DFT results

Calculations on a neutral Li-on-Se antisite in Li8SeS3 (Pm-3m) (48-atom cell) with PBE+D3(BJ) yield a net spin moment of the cell of 0.999 μB and a largest spin moment on one atom of 0.039 μB.

With WC, we obtain for neutral Va_Zn (site 3 of 5) in CdZn5O6 (No. 156) (36-atom cell) (remark: doubtful: the moment doesn't fit the electron count, so bands are partly filled on this k-mesh) a net spin moment of the cell of 1.707 μB and a largest spin moment on one atom of 0.238 μB.

With optB88-vdW, we obtain for Bi_Te (next to 3 Cd and 1 Mg) in MgCdTe2 (No. 156) (1 in 18) (remark: doubtful: the moment doesn't fit the electron count, so bands are partly filled on this k-mesh) a net spin moment of the cell of 0.718 μB and a largest spin moment on one atom of 0.281 μB.

With DFT-r2SCAN, we obtain for Ge_Al (next to 1 As and 3 P) in Al2PAs (No. 160) (1 in 14) a net spin moment of the cell of 0.999 μB and a largest spin moment on one atom of 0.143 μB.

With HSEsol, we obtain for Si_N (site 2 of 7) in In5GaAlN7 (No. 8) (1 in 21) (remark: doubtful) a net spin moment of the cell of 0.500 μB and a largest spin moment on one atom of 0.068 μB.

With DFT-PBEsol, we obtain for Pb_Cu in sulvanite Cu3NbS4 (No. 215) (1 in 12) a net spin moment of the cell of 0.995 μB and a largest spin moment on one atom of 0.224 μB.

With DFT-r2SCAN, we obtain for O substituting for Cl in K2PdCl6 (Fm-3m) (1 in 24) (remark: doubtful) a net spin moment of the cell of 1 μB and a largest spin moment on one atom of 0.732 μB.

Calculations on C substituting for N (site 1 of 5) in Sc5Al3N8 (P-6m2) (12.5% C) with rSCAN yield a net spin moment of the cell of 1 μB and a largest spin moment on one atom of 0.466 μB.

Calculations on neutral Va_Ti (site 1 of 2) in Ti5SiN8 (No. 82) (28-atom cell) with LAK (remark: doubtful) yield a net spin moment of the cell of 4 μB.

Calculations on Sb_Se (site 2 of 2) in KRb3Se2Br6Cl6 (No. 160) (1 in 4) with PBE+D3(BJ) (remark: doubtful: the moment doesn't fit the electron count, so bands are partly filled on this k-mesh) yield a net spin moment of the cell of 0.556 μB and a largest spin moment on one atom of 0.103 μB.

Calculations on neutral Va_N (site 4 of 6) in In2AlN3 (No. 8) (24-atom cell) with r²SCAN+D4 (remark: doubtful) yield a net spin moment of the cell of 0.458 μB and a largest spin moment on one atom of 0.029 μB.

With DFT-PBE, we obtain for Hg_Na in NaLiNb2O6 (No. 146) (1 in 4) a net spin moment of the cell of 1 μB and a largest spin moment on one atom of 0.401 μB.

With DFT-PBE, we obtain for Hg substituting for Li (site 1 of 2) in Li2TaNbO6 (R3) (1 in 8) (remark: doubtful) a net spin moment of the cell of 0.458 μB and a largest spin moment on one atom of 0.126 μB.

With DFT-PBEsol, we obtain for a neutral P vacancy (site 2 of 2) in LaYP2O8 (I-4m2) (36-atom cell) a net spin moment of the cell of 5 μB and a largest spin moment on one atom of 1.239 μB.

Calculations on Cl_S (site 4 of 8) in Cd3Zn5S8 (No. 156) (4.17% Cl) with DFT-HSE06 (remark: doubtful) yield a net spin moment of the cell of 0.000 μB and a largest spin moment on one atom of 0.000 μB.

Calculations on Se_As (site 2 of 2) in Al3NPAs (No. 156) (1 in 8) with DFT-r2SCAN (remark: doubtful: the moment doesn't fit the electron count, so bands are partly filled on this k-mesh) yield a net spin moment of the cell of 0.778 μB and a largest spin moment on one atom of 0.123 μB.

With DFT-PBEsol, we obtain for C_N (site 1 of 2) in beta-Si3N4 (1 in 16) a net spin moment of the cell of 0.999 μB and a largest spin moment on one atom of 0.349 μB.

With DFT-r2SCAN, we obtain for As_S (site 3 of 4) in Zn3Al2S6 (No. 146) (1 in 18) a net spin moment of the cell of 1 μB and a largest spin moment on one atom of 0.372 μB.

Calculations on neutral Va_Ti in cubic SrTiO3 (35-atom cell) with DFT-PBEsol yield a net spin moment of the cell of 4 μB and a largest spin moment on one atom of 0.299 μB.

With DFT-PBE, we obtain for Ge_B in calcite LuBO3 (1 in 6) a net spin moment of the cell of 0.999 μB.

With DFT-r2SCAN, we obtain for Nb_Mo in WMoO6 (No. 103) (1 in 4) (remark: doubtful: the moment doesn't fit the electron count, so bands are partly filled on this k-mesh) a net spin moment of the cell of 0.555 μB and a largest spin moment on one atom of 0.070 μB.

Calculations on neutral Va_S (next to 3 Zr) in ZrTiS2Se2 (No. 156) (under -3% of biaxial strain in the (0001) plane, 24-atom cell) with PBE+D3(BJ) (remark: doubtful) yield a net spin moment of the cell of 0.121 μB and a largest spin moment on one atom of 0.017 μB.

With DFT-PBEsol, we obtain for Bi_Se (site 3 of 3) in WSeS (No. 156) (16.7% Bi) (remark: doubtful) a net spin moment of the cell of 0.225 μB and a largest spin moment on one atom of 0.061 μB.

With DFT-PBE, we obtain for neutral Va_Zn in Mg3ZnS4 (No. 65) (32-atom cell) (remark: doubtful) a net spin moment of the cell of 0.386 μB and a largest spin moment on one atom of 0.046 μB.